compound & space group & method & result \\
\hline
Sn$_2$Hg$_2$STe$_2$Se & No. 6 & r2SCAN+rVV10 & density 7.718 g/cm³; mean distance to the nearest neighbour 2.845 Å; lattice constant a 4.269 Å; lattice constant b 4.151 Å; lattice constant c 12.32 Å; β of the conventional cell 97.93 ° \\
YAuOSe & No. 129 & HSE06 & density 8.687 g/cm³; mean distance to the nearest neighbour 2.521 Å; lattice constant a 3.926 Å; lattice constant c 9.446 Å; mean distance from the Au site to its 8 nearest neighbours 2.796 Å \\
In$_2$Ga$_3$Sb$_2$As$_3$ & No. 44 & r²SCAN & density 5.491 g/cm³; mean distance to the nearest neighbour 2.562 Å; lattice constant a 4.244 Å; lattice constant b 4.273 Å; lattice constant c 30.25 Å; mean distance from the Sb site to its 4 nearest neighbours 2.703 Å \\
silver lead telluride Ag$_2$PbTe$_3$ & No. 44 & r²SCAN & density 6.439 g/cm³; mean distance to the nearest neighbour 2.789 Å; lattice constant a 4.689 Å; lattice constant b 13.81 Å; lattice constant c 6.418 Å; mean distance from the Ag site to its 4 nearest neighbours 2.776 Å \\
Li-Cu compound Li$_5$Cu$_3$ & No. 123 & r²SCAN & density 3.354 g/cm³; mean distance to the nearest neighbour 2.612 Å; lattice constant a 2.648 Å; lattice constant c 15.91 Å; mean distance from the Li site to its 12 nearest neighbours 2.758 Å \\
ordered PbS$_{0.25}$Te$_{0.75}$ & No. 12 & r²SCAN & density 7.914 g/cm³; mean distance to the nearest neighbour 3.124 Å; lattice constant a 14.99 Å; lattice constant b 4.522 Å; lattice constant c 7.815 Å; β of the conventional cell 99.94 ° \\
titanium vanadium palladium silicide TiVPd$_2$Si$_4$ & No. 123 & PBEsol & density 6.545 g/cm³; mean distance to the nearest neighbour 2.577 Å; lattice constant a 4.082 Å; lattice constant c 6.457 Å; mean distance from the Pd site to its 12 nearest neighbours 2.697 Å \\
Li$_4$H$_2$O$_2$BrCl & No. 6 & r²SCAN & density 2.434 g/cm³; mean distance to the nearest neighbour 1.688 Å; lattice constant a 5.822 Å; lattice constant b 3.299 Å; lattice constant c 6.558 Å; β of the conventional cell 106.4 ° \\
Ni-Ru-Co compound NiRu$_3$Co$_4$ & No. 21 & r²SCAN & density 10.31 g/cm³; mean distance to the nearest neighbour 2.537 Å; lattice constant a 5.115 Å; lattice constant b 7.344 Å; lattice constant c 5.124 Å; mean distance from the Ru site to its 12 nearest neighbours 2.574 Å \\
cadmium yttrium gallium silicide Cd$_2$Y$_6$Ga$_3$Si & No. 107 & r²SCAN & density 5.839 g/cm³; mean distance to the nearest neighbour 3.089 Å; lattice constant a 5.082 Å; lattice constant c 21.93 Å; mean distance from the Cd site to its 14 nearest neighbours 3.382 Å \\
In$_4$PAs$_2$Sb & No. 111 & r²SCAN & density 5.382 g/cm³; mean distance to the nearest neighbour 2.637 Å; lattice constant a 6.176 Å; lattice constant c 6.162 Å; mean distance from the In site to its 4 nearest neighbours 2.674 Å \\
molybdenum trisulfide & No. 62 & r2SCAN+rVV10 & density 3.259 g/cm³; mean distance to the nearest neighbour 2.184 Å; lattice constant a 14.93 Å; lattice constant b 4.420 Å; lattice constant c 5.935 Å; mean distance from the S site to its first shell of neighbours 2.261 Å \\